Calculated properties

amorphous In-Ga-Zn oxide (In:Ga:Zn = 4:1:1), O atom (bonded to 2 In and 1 Ga at 1.86 to 2.12 Å), defect-free, quenched sample 1 by HSE06 on r²SCAN geometries (remark: such values missed their lab check; a learned potential made the glass) → C_Q(¹⁷O) 5.18 MHz
a-In–Ga–Zn–O with cation ratio In:Ga:Zn = 10:1:1, O atom (bonded to 3 In and 1 Zn; 3.89 Å from the defect) at an O vacancy holding two H (charge +2; as one H on metal and a hydroxyl; the missing O was bonded to 3 In and 1 Zn; nearest metals In at 1.9 Å, In at 2.3 Å, Zn at 2.6 Å, In at 2.8 Å and In at 3.4 Å) by r²SCAN (remark: such values missed their lab check; a learned potential made the glass) → C_Q(¹⁷O) -1.19 MHz, asymmetry parameter η of the electric field gradient tensor 0.83